First-principles data

According to DFT (PBEsol), In4GaAlP6 (space group Cm) has a min. optical phonon freq. at Γ (imag. as negative) of 51.46 cm-1.
At the PET-OMat-S (machine-learned potential) level, TlCuTiN2 (space group P-4m2) shows a min. optical phonon freq. at Γ (imag. as negative) of 36.89 cm-1.
At the DFT (PBE) level, CoSn2 (space group I4/mcm) (+3% biaxial strain in the (001) plane) shows a min. optical phonon freq. at Γ (imag. as negative) of 80.76 cm-1.
At the DFT (PBE) level, NbSn3S8 (space group R-3m) shows a min. optical phonon freq. at Γ (imag. as negative) of -61.13 cm-1.
According to DFT (PBE), L12 Pt3Fe (space group Pm-3m) (remark: not the ground state) has a min. optical phonon freq. at Γ (imag. as negative) of 102.3 cm-1.
According to MACE-MPA-0 (machine-learned potential), Mg4HfSiO8 (space group C2/m) has a min. optical phonon freq. at Γ (imag. as negative) of 107.3 cm-1.
At the PBE+D4 level, In3P2As (space group Imm2) shows a min. optical phonon freq. at Γ (imag. as negative) of 53.68 cm-1.
At the PET-OMAD-S (machine-learned potential) level, InBP2 (space group R3m) shows a min. optical phonon freq. at Γ (imag. as negative) of 99.58 cm-1.
At the rev-vdW-DF2 level, 1T-titanium(IV) selenide (at 3 GPa) shows a min. optical phonon freq. at Γ (imag. as negative) of 143.4 cm-1.
According to SevenNet-l3i5 (machine-learned potential), elemental sulfur (space group P3_121) (remark: doubtful: it relaxed to a cell whose proportions differ from the given one's by over 8%) has a min. optical phonon freq. at Γ (imag. as negative) of 47.54 cm-1.
At the MACE-MPA-0+D3(BJ) (machine-learned potential) level, InGa2AlS6 (space group Cm) shows a min. optical phonon freq. at Γ (imag. as negative) of 61.75 cm-1.
According to DFT-LDA, CdZnTe2 (space group R3m) (-2.25% biaxial strain in the (0001) plane, other dimensions held) has a min. optical phonon freq. at Γ (imag. as negative) of 30.24 cm-1.
According to DFT (PBEsol), GaAlCO (space group P3m1) (+3.6% uniaxial strain along [0001], other dimensions held) has a min. optical phonon freq. at Γ (imag. as negative) of 149.8 cm-1.
According to PBE+D3(BJ), PtS2 (space group P-3m1) (+0.8% biaxial strain in the (0001) plane) has a min. optical phonon freq. at Γ (imag. as negative) of 289.4 cm-1.
According to AM05, Ge2Si (space group C2/m) has a min. optical phonon freq. at Γ (imag. as negative) of 84.07 cm-1.
At the MACE-MPA-0 (machine-learned potential) level, Li4Cu2AgAl (space group R-3m) shows a min. optical phonon freq. at Γ (imag. as negative) of 59.49 cm-1.